formula & space group & system & experiment & functional & remark & result \\
\hline
AgCuZnSiSe4 & I-4, tetragonal & under biaxial strain of -0.5% in the (100) plane & - & HSE12 & - & volume per atom 22.8 Å3/atom \\
CuCdGaSe3 & Cm & - & - & DFT-PBEsol & - & maximum phonon frequency at Γ (simulation cell) 257.0 cm⁻¹ \\
In4Al2AsSb5 & P3m1, trigonal & under biaxial strain of +2% in the (0001) plane & - & TM & doubtful: the gap is so narrow that the bands may be crossed or inverted & calculated bandgap 0.04 eV \\
WSi5C6 & C222, orthorhombic & - & - & PET-OMat-S (machine-learned potential) & - & formation energy per atom 0.05 eV per atom \\
BaHfBi2 & R-3m, rhombohedral & under biaxial strain of -1% in the (0001) plane & - & DFT-HSE06 & - & density of states N(E) averaged over approximately E_F ± 0.2 eV 0.167 states/eV per atom; mean magnitude of the group velocity on the Fermi surface 6.243 10⁵ m/s; elastic strain energy 1.633 meV atom⁻¹; ⟨σ_∥⟩ (tension positive) -0.756 GPa \\
MoW2 & Cmme & - & - & PET-OMat-S (machine-learned potential) & - & volume per atom 16.0 Å3/atom \\
Ge2O3 & R-3, rhombohedral & - & - & HLE16 & - & direction-averaged optical dielectric constant 3.649; directionally averaged long-wavelength refractive index 1.910; extraordinary minus ordinary refractive index -0.118 \\
LaSc2Zn & P4/mmm, tetragonal & - & - & SevenNet-l3i5 (machine-learned potential) & - & formation energy per atom -0.16 eV per atom \\
SnGe4C & I-4m2 & +1.5% biaxial strain in the (001) plane, other dimensions held & - & PET-OMAD-S (machine-learned potential) & - & elastic strain energy 4.776 meV atom⁻¹; ⟨σ_∥⟩ (tension positive) 2.438 GPa \\
GaAlTe2Se & Cmc21 & - & - & vdW-DF2 & - & mixing enthalpy with respect to Cmc21 GaAlSe3 and Cmc21 GaAlTe3 10.49 meV atom⁻¹ \\
CsNaH2I4 & I422 & - & - & PET-MAD-S 1.6 (machine-learned potential) & - & formation energy per atom -0.88 eV per atom \\
SnBr2I2 & C2/c & at 4.5 GPa & - & DFT (LDA) & - & frequency of the lowest Γ-point optical mode (negative values denote imaginary frequencies) 33.65 cm⁻¹ \\
ordered In0.25Al0.75Sb0.5As0.5 & R3m, rhombohedral & - & - & r2SCAN+D3(BJ) & - & direction-averaged hole mass m_h (harmonic mean) 0.185 m₀ \\
Ag5Cu3 & P4/mmm, tetragonal & - & - & DFT-HSE06 & - & volume per atom 15.6 Å3/atom \\
Cs2TlCl3 & Immm, orthorhombic & - & - & DFT-PBEsol & - & frequency of the lowest Γ-point optical mode (negative values denote imaginary frequencies) -49.88 cm⁻¹ \\
ordered Cd0.5Zn0.5S0.25Se0.75 & Amm2, orthorhombic & - & - & r2SCAN+D3(BJ) & doubtful: it includes the strain energy of another functional's geometry & formation energy per atom -0.78 eV per atom \\
B3N2Sb & P-4m2 & - & - & DFT-HSE06 & without LO-TO splitting & highest phonon wavenumber at q = 0 (without LO–TO splitting) 1159 cm⁻¹ \\
L12 Fe3Ge & - & under biaxial strain of -0.8% in the (001) plane & - & DFT-PBEsol & - & frequency of the lowest Γ-point optical mode (negative values denote imaginary frequencies) 173.4 cm⁻¹ \\
CuAu2AgIn & P3m1, trigonal & - & - & DFT-PBEsol & - & a 4.388 Å; cell length c 5.475 Å; theoretical density 12.37 g/cm³; mean nearest-neighbour distance 2.642 Å \\
CaV2O5 & Pmmn & - & - & PET-OMat-S (machine-learned potential) & - & frequency of the lowest Γ-point optical mode (negative values denote imaginary frequencies) 73.92 cm⁻¹ \\
TiMoS3Se & P3m1, trigonal & - & - & r2SCAN+D3(BJ) & - & volume per atom 19.1 Å3/atom \\
NiCu2 & P-3m1, trigonal & +2.25% [11-20] uniaxial strain & - & DFT-HSE06 & - & volume per atom 11.4 Å3/atom \\
RuAu3 & Pm-3m, cubic & - & - & DFT-HSE06 & doubtful & density of states N(E) averaged over approximately E_F ± 0.2 eV 0.863 states/eV per atom \\
ZrHf2NbN4 & P4/mmm, tetragonal & - & - & DFT-PBEsol & - & density of states N(E) averaged over approximately E_F ± 0.2 eV 0.343 states/eV per atom; Hill-averaged shear modulus G_H 163.9 GPa; isotropic Young's modulus in the Voigt–Reuss–Hill (VRH) scheme 413.2 GPa; elastic tensor component C11 500.7 GPa; elastic tensor component C12 261.3 GPa; elastic tensor component C13 113.1 GPa \\
MoNi5 & Cmmm, orthorhombic & - & - & DFT-r2SCAN & - & frequency of the lowest Γ-point optical mode (negative values denote imaginary frequencies) 168.3 cm⁻¹ \\
V6RhSi & Pm-3, cubic & - & - & vdW-DF3-opt1 & - & formation energy per atom -0.39 eV per atom \\
ReRh2 & Cmcm, orthorhombic & under an applied pressure of 7.5 GPa & - & DFT-PBEsol & without LO-TO splitting & highest phonon wavenumber at q = 0 (without LO–TO splitting) 276 cm⁻¹ \\
TiNb2Al9 & Fmmm, orthorhombic & - & - & DFT-PBEsol & - & volume per atom 15.6 Å3/atom \\
Ca2HgO3 & R-3m, rhombohedral & - & - & DFT-PBEsol & without LO-TO splitting & highest phonon wavenumber at q = 0 (without LO–TO splitting) 679 cm⁻¹ \\
MgTaRh2 & I4/mmm, tetragonal & - & - & DFT-PBEsol & - & room-temperature resistivity 18.4 μΩ-cm \\
InGaS2Se & Cmc21, orthorhombic & [010] axis strained by -2.25%, remaining dimensions unchanged & - & rVV10 & - & elastic strain energy 1.862 meV atom⁻¹; uniaxial stress (tension positive) -1.155 GPa \\
MgSiO3 (magnesium metasilicate) & C2/m, monoclinic & - & MgSiO3 (enstatite, Pbca): thermal conductivity 4.47 W/(m K) (293 K) & DFT-r2SCAN & - & frequency of the lowest Γ-point optical mode (negative values denote imaginary frequencies) 154.4 cm⁻¹; directionally averaged lattice thermal conductivity κ_L at 300 K 28.88 W/mK; directionally averaged lattice thermal conductivity at 300 K without isotope scattering 29.54 W/mK \\